Computed values

lone Fe adatom at a step of Pt(100) whose edge runs along a close-packed row by transition-state theory on RPBE with r²SCAN+rVV10's prefactor (remark: the same calculation in r2SCAN+rVV10 missed its lab check on barriers; the prefactor is assumed, and may be tenfold off) -> rate per path of descending the step by exchange (25 °C) 680 s⁻¹, rate per path of descending the step by exchange (100 °C) 65000 s⁻¹, rate per path of descending the step by exchange (250 °C) 1.2e+07 s⁻¹, rate per path of descending the step by exchange (400 °C) 2.1e+08 s⁻¹
product complex of the gas-phase protolysis Ni(CH2CHCH2)Cp + PH3 → Ni(PH2)Cp + CH3CHCH2, 2S+1 = 1 by ωB97X-D3(BJ) -> H-C distance (bond that the reaction forms) 1.10 Å, H-C Mayer bond order (bond that the reaction forms) 0.96
F-covered AlN(0001) (3 F per 4 topmost Al), Cl atom (bonded to Al, and to Al of the surface; Cl-Al 2.56 Å, Cl-surface Al 2.21 Å) of intact adsorbed AlCl3, areal coverage of 1.00 per square nanometer by r²SCAN ΔSCF on r²SCAN+rVV10 geometries (remark: not checked against measurements; the slab has an unscreened polarization field; partly dissociated, with a bond stretched by over 18%; at best metastable, as a reacted form is lower; a bond of the surface opens) -> core-level Cl 2p3/2 binding-energy shift (relative to Cl bonded to Al in gaseous AlCl3) -1.13 eV, initial-state part of the Cl 2p3/2 shift (relative to Cl bonded to Al in gaseous AlCl3) 0.32 eV, final-state (screening) part of the Cl 2p3/2 shift (relative to Cl bonded to Al in gaseous AlCl3) -1.45 eV
gas-phase reaction ReF₆ + CH₃OH → Re(CH₃O)F₅ + HF by transition-state theory with Eckart tunneling on PW6B95-D3(BJ)//ωB97X-D3(BJ) (remark: the same calculation in ωB97M-V missed its lab check on rates; strong spin-orbit coupling is left out) -> log10 of the rate constant in cm³ molecule⁻¹ s⁻¹ (100 °C, high-pressure limit) -19.7, log10 of the rate constant in cm³ molecule⁻¹ s⁻¹ (200 °C, high-pressure limit) -18.6, log10 of the rate constant in cm³ molecule⁻¹ s⁻¹ (300 °C, high-pressure limit) -17.8, log10 of the rate constant in cm³ molecule⁻¹ s⁻¹ (400 °C, high-pressure limit) -17.2
rutile SnO2 in P42/mnm, Al on Sn's site, net spin 2 μB at charge +1 and 1 μB at charge 0 by HISS (remark: this method missed its lab check) -> transition level above valence band (+1/0) 0.97 eV, transition level below conduction band (+1/0) 3.08 eV
β-Ga2O3 in C2/m, Au on Ga's site, on the Ga site with 6 O neighbours at a mean 2.00 Å, net spin 0 μB at charge +2 and 1 μB at charge +1 by DD-r²SCAN (remark: the host also self-traps holes; such barriers missed their lab check, and real ones can be far lower) -> classical capture barrier from the configuration-coordinate curves (hole capture at charge +1) 0.06 eV, Marcus capture barrier (hole capture at charge +1) 0.05 eV
hydroxylated α-Al₂O₃(11̄02) surface, 4.1 terminal OH groups and 4.1 bridging OH groups per nm², ordered monolayer of the aminosilane C8H21NSi (O-H* + R-SiMe2(NMe2) → O-SiMe2R* + HNMe2, R = butyl), 2.05 × 10¹⁴ molecules/cm², 1 per cell by optB88-vdW on rev-vdW-DF2 geometries (remark: this kind of calculation missed its lab check; such changes were mostly too negative) -> change in work function on coating (the step in the vacuum level, with no band bending) 0.20 eV
Ti3SiC2 in P63/mmc, Be migration by the interstitial mechanism by PBEsol on r²SCAN geometries (remark: not checked against measurements) -> migration barrier (within the (001) plane) 0.90 eV, upper bound on the migration barrier (in all three dimensions) 4.61 eV, solution energy at the highest saddle (against bulk Be) 1.29 eV